Simulation summary

compound, symmetry, system, functional, remark, result
monoclinic HfO2, P21/c, "Al on Hf's site next to W on Hf's site, charge -1, spin 1, about C1 symmetry, nucleus: Hf with 7 O at 2.04 to 2.25 Å, 3.45 Å from the atom with the most spin", DD-PBE0 on HSE06 geometries, hardly checked against measurements for such a metal; the isotropic part lacks core polarization, isotropic hyperfine coupling constant of ¹⁷⁷Hf 7.69 MHz; ¹⁷⁷Hf dipolar HFC A_dip (A∥ = A_iso + 2A_dip) 0.26 MHz
low quartz (SiO₂), -, "(S_{O}–Fᵢ) defect complex, charge 0, spin 1/2, about C1 symmetry, nucleus: O with 2 Si at 1.61 to 1.62 Å, 3.19 Å from the atom with the most spin", HSE, -, principal component of A(¹⁷O) with the smallest absolute value -4.40 MHz; ¹⁷O HFC principal value A_ii (second largest in magnitude) -4.43 MHz; ¹⁷O principal hyperfine coupling constant (largest in magnitude) -9.03 MHz; core spin-polarisation contribution to A_iso(¹⁷O) 0.96 MHz
"single Ni adatom on Si(100)-(2×1), with one OH and one H on each dimer, and every OH on the same side of the row", -, -, GGA-PBEsol, "the same calculation in r2SCAN+rVV10 missed its lab check on metal adatoms; it lies within the top layers, so is no ordinary adatom", E_b of the adatom relative to the free atom (negative = bound) -5.163 eV
"Ru(acac)2(CO)₂* -> Ru(CH₃C(O)CHC(CH₂)O)(acac)(CO)₂* + H* on Ru(101̄5), Al precoverage 5.9 per nm²", -, "1.69 nm² cell, acac: acetylacetonate", harmonic transition-state theory on r2SCAN+rVV10//rev-vdW-DF2, "the same calculation in rev-vdW-DF2 missed its lab check on clean surfaces' barriers; may be too fast, as any rise to the separated fragments isn't counted", "log10(k_1/s⁻¹), forward step, T = 200 °C 7.3; log10(k_1/s⁻¹), forward step, T = 300 °C 8.1; log10(k_1/s⁻¹), forward step, T = 400 °C 8.8; log10 of the probability of reaction per surface impingement from the gas at 300 °C 0.0"
H-saturated 4H-SiC(0001̄) (one H on each topmost C) after 8.1 H/nm² of adsorption, -, "reaction H(g) → H(surface), surface area of 0.98 nm² per cell", RPBE//r2SCAN+rVV10, "r2SCAN+rVV10 missed its lab check on metals; a rebuilt layer, which a real surface needn't reach; on the hexagonally stacked one of this polytype's two terraces", "integral reaction energy at this coverage, averaged from zero coverage -2.06 eV"
rearranged form of amorphous Al2O3 with F, -, "one impact of a neutral 25 eV Ar atom, incident along the normal, aimed at a point 0.1 Å from the highest Al atom, on a line that passes 0.84 Å from F 1.3 Å above the top and 0.10 Å from Al at the top, slab at 0 K, at the moment of the greatest force on the projectile", PBEsol on r2SCAN geometries, "not checked against measurements; one trajectory, not a mean; a learned potential made the glass", E_pot relative to the resting slab plus the isolated projectile 6.30 eV